{"compound": "W3MoSe6Te2", "space_group": "Pmm2", "method": "rev-vdW-DF2", "calculated widest band gap in the vicinity of the Fermi level [eV]": 0.797, "calculated HOMO-LUMO energy gap ΔE_HL [eV]": 0.797}
{"compound": "CsMnVCl6", "space_group": "P312", "system": "neutral cesium interstitial (Cs_i), 27-atom supercell", "method": "GAM", "electronic DOS in a window of about ±0.4 eV centered on the Fermi energy [states/eV per atom]": 0.432, "spin polarization ratio near the Fermi energy [%]": 100, "total spin moment m_s of the cell [μ_B]": 22, "largest local spin magnetic moment μ_spin [μ_B]": 4.564}
{"compound": "SmZn2Al2(100)", "space_group": "I4/mmm", "system": "thickness t = 8.3 Å", "method": "DFT-PBEsol", "remark": "not the ground state", "specific surface energy [J/m²]": 1.28}
{"compound": "Sc2NiAg", "space_group": "P4/mmm", "method": "PET-OMat-S (machine-learned potential)", "arithmetic mean of the Voigt and Reuss shear moduli [GPa]": 35.05, "aggregate Young's modulus Y (VRH) [GPa]": 92.85, "C11 [GPa]": 133.1, "C12 [GPa]": 67.37, "C13 [GPa]": 69.77, "C33 [GPa]": 115.4}
{"compound": "InGaAl3N5", "space_group": "Imm2", "system": "neutral vacant aluminum site (Va_Al) (site 2 of 3), relative to the pure elements, supercell of 50 atoms", "method": "PET-OMat-S+D3(BJ) (machine-learned potential)", "E_f [eV]": 9.46}
{"compound": "YCuS2", "space_group": "P21/c", "system": "neutral interstitial hydrogen (H_i), 32-atom supercell", "method": "DD-r2SCANH", "calculated widest band gap in the vicinity of the Fermi level [eV]": 1.286, "calculated HOMO-LUMO energy gap ΔE_HL [eV]": 0.951, "total spin moment m_s of the cell [μ_B]": 1, "largest local spin magnetic moment μ_spin [μ_B]": 0.206}
{"compound": "Rb2RuCl5Br(100)", "space_group": "I4mm", "system": "thickness t = 10.6 Å", "method": "WC", "electronic DOS in a window of about ±0.2 eV centered on the Fermi energy [states/eV per atom]": 0.739, "spin polarization ratio near the Fermi energy [%]": -99.99, "largest local spin magnetic moment μ_spin [μ_B]": 1.447}
{"compound": "ordered Ta0.5Nb0.5C(11-20)", "space_group": "R3m", "system": "thickness t = 6.2 Å", "method": "HSE12s+SOC", "electronic DOS in a window of about ±0.2 eV centered on the Fermi energy [states/eV per atom]": 0.302}
{"compound": "In4Bi3Sb", "space_group": "P-43m", "method": "MACE-MPA-0 (machine-learned potential)", "InSb–InBi mixing energy (F-43m endmembers as reference) [meV/atom]": 3.314}
{"compound": "ordered WTe0.75S1.25", "space_group": "Cm", "method": "rVV10", "average volume per atom [Å³/atom]": 21.7}
{"compound": "L12 TmAl3", "method": "DFT-r2SCAN", "electronic DOS in a window of about ±0.2 eV centered on the Fermi energy [states/eV per atom]": 1.723, "mean Fermi velocity ⟨v_F⟩ [10⁵ m/s]": 1.667, "spin polarization ratio near the Fermi energy [%]": -83.64, "largest local spin magnetic moment μ_spin [μ_B]": 1.548}
{"compound": "ScPtNiGa", "space_group": "P-6m2", "system": "(11-20) surface, 6.2 Å film", "method": "DFT-HSE06", "electronic DOS in a window of about ±0.2 eV centered on the Fermi energy [states/eV per atom]": 0.537}